DFT results

Compound	Case	Theory	Ta(central)–N(leaving) Wiberg index	Intrinsic atomic orbital (IAO) charge on the Ta center [e]	Leaving N atom charge (IAO) [e]	Wiberg bond index of the forming Ta–F bond
first transition state in the aqueous cleavage of the Ta-N bond of TaO(OH)2-NHTaO(OH)2 (a cluster model of the oxidised surface of a nitride of Ta) by HF2⁻	3 further explicit waters, etchant at 1 mol/L, a path on which the metal first binds the new group; at this point: Ta-F forms	ωB97M-V/SMD//B3LYP-D4	0.51	1.92	-0.97	0.05